## Pb3 S2 Se2 Zn1 (R3m)
HSE06 results
density: 7.236 g/cm³
mean distance to the nearest neighbour: 2.767 Å
lattice constant a: 4.123 Å
lattice constant c: 42.50 Å
mean distance from the Zn site to its 6 nearest neighbours: 2.791 Å

## Ca2 O4 V1 (Fd-3m)
PBEsol results
volume: 13.0 Å³/atom

## Mn1 Na1 Sb1 (P4/nmm), uniaxially strained by -1.5% along [100]
PBEsol results
volume: 24.5 Å³/atom

## C1 Ge3 Si6 Sn2 (Fmm2)
PBEsol results
shear modulus (Hill average): 38.22 GPa
Young's modulus (Hill average): 98.06 GPa
highest zone-centre vibration of the computed cell: 668.8 cm⁻¹
energy of mixing from Si2CGe and Si2SnGe in the Fmm2 structure: 27.55 meV/atom
Poisson's ratio (Hill average): 0.283
longitudinal speed of sound in a polycrystal: 5.551 km/s

## Ba1 Bi2 Na4 (R-3m)
r2SCAN results
hole mass (harmonic mean over directions): 0.479 m_e

## C1 N2 Nb1 Ta5 (P3m1)
PET-OMat-S (machine-learned potential) results
bulk modulus: 242 GPa

## Ba1 O4 Sn3 (P-62c)
r2SCAN results
calculated smallest direct gap: 2.180 eV

## Au2 Ga2 Sn1 (P-3m1)
r2SCAN results
resistivity times mean free path, ρλ (along c): 8.330 10⁻¹⁶ Ω m²

## ZrOTe (P4/nmm)
PET-MAD-S 1.6 (machine-learned potential) results
mean lattice thermal conductivity at 300 K: 8.342 W/(m K)
lattice thermal conductivity across the c axis at 300 K: 12.02 W/(m K)
lattice thermal conductivity along the c axis at 300 K: 0.982 W/(m K)
mean lattice thermal conductivity at 300 K with a single isotope of each element: 8.520 W/(m K)

## Bi1 Dy1 Pd1 (F-43m)
HSEsol results
remark: not the ground state; without LO-TO splitting
highest zone-center phonon: 139 cm-1

## Au2 In1 Y1 (Fm-3m), in the unit cell of ZrAu2In
r2SCAN results
lowest optical phonon at the zone centre (negative if imaginary): 81.67 cm⁻¹
electron-phonon coupling constant λ: 0.612
electrons' mean free path at 300 K: 7.213 nm

## S2 Te1 (R-3m)
rev-vdW-DF2 results
remark: doubtful: two programs disagree under rev-vdW-DF2
energy relative to the C2 structure: 21.96 meV/atom